DFT results

Crystal	Space group	Functional	Volume per atom [Å³ per atom]
K2PdClBr3	Amm2, orthorhombic	r²SCAN+SOC	32.7
Sr2Mg2Pt2Si3Ge	C2, monoclinic	DFT (PBEsol)	19.2
Al5P2AsSb2	I-4m2, tetragonal	DFT-LDA	23.8
Ca8N2P2TeSe	Amm2	r²SCAN0	23.4